Simulation summary

compound & system & functional & remark & result \\
\hline
acid hydrolysis of the Si–O bond in the SiO2 cluster model Si(OSiH3)(OH)2-OSiH3 by aqueous H3O⁺ & with 6 extra explicit water molecules and 1 M etchant, via an associative route & PBE0-D3(BJ)/SMD//B3LYP-D4 & this method missed its lab check; probably too high, as the hydronium must stay beside the bond & ΔG‡(25 °C, largest rise from reactants or any earlier minimum) 81.6 kJ mol⁻¹; log10 of the pseudo-first-order Eyring rate constant per bond in s⁻¹ at 25 °C and 1 mol/L etchant -1.5 \\
amorphous multicomponent oxide with In, Ga and Zn cations in a mole ratio of 1:1:2 & Zn atom (bonded to 4 O; 3.42 Å from the defect) at interstitial H (charge -1; as H on metal; nearest metals Zn at 1.7 Å, Ga at 1.7 Å, Zn at 2.6 Å, Ga at 3.2 Å and In at 3.3 Å) & HSE06 on r2SCAN geometries & such values missed their lab check; a learned potential made the glass; usually not the lowest form at this charge; includes a lasting rearrangement of the glass & nuclear quadrupole coupling constant C_Q of ⁶⁷Zn -19.3 MHz \\
a-Ga-Zn-O (cation ratio Ga:Zn = 5:1) & O atom (bonded to 2 Ga and 1 Zn; 2.76 Å from the defect) at an O vacancy (charge +2; the missing O was bonded to 3 Ga and 1 Zn; nearest metals Zn at 2.3 Å, Ga at 2.4 Å, Ga at 2.5 Å, Ga at 2.6 Å and Ga at 3.2 Å) & HSE06 on r2SCAN geometries & such values missed their lab check; a learned potential made the glass; includes a lasting rearrangement of the glass & nuclear quadrupole coupling constant C_Q of ¹⁷O 6.04 MHz \\
bixbyite Y2O3 & substitutional Al on the Y site paired with substitutional N on the O site, charge +2, C1 symmetry, local vibrational mode: the 3rd highest of 5, shared by the defect's Al and N & r2SCAN & its lab check passed, but had no case like this & isotopic shift in harmonic frequency on replacing the defect's ¹⁴N with ¹⁵N -7.7 cm-1 \\